First-principles data

Within DFT (PBEsol), Mg3Au2InGe3 (space group Cm) (remark: doubtful: the cell and its end members may not have kept one structure) is found to have an energy of mixing ΔE_mix (reference states: Mg3Au2Ge4 and Mg3Au2In4, both in space group C2/m) of 1.608 meV/atom.